DFT results

compound  system  functional  remark  BE(O 1s) relative to E_vac of the surface prior to adsorption (single-line experimental calibration) [eV]  oxygen 1s core-electron binding energy shift (ΔCEBE) from the same level in the substrate [eV]
chlorinated (-111) surface of monoclinic HfO2 carrying 2.3 terminal (singly bonded) and 6.9 bridging Cl per nm²  O atom (bonded to H and C, and to Hf of the surface; donating an H bond to Cl) of intact adsorbed MeOH, coverage 0.76 per nm²  PBEsol ΔSCF on r2SCAN+rVV10 geometries  its lab check passed, but had no case like this  538.92  1.86
dried a-SiO2 with strained, exposed Si atoms and 1.4 free OH groups per nm²  O atom (bonded to C and Si; accepting an H bond from O; one of 3 alike) of intact adsorbed (3-aminopropyl)triethoxysilane, coverage 0.69 per nm²  PBEsol ΔSCF on r2SCAN+rVV10 geometries  its lab check passed, but had no case like this; one small patch, and a learned potential made the glass; the surface is metastable, as it has a lower form  538.24  0.06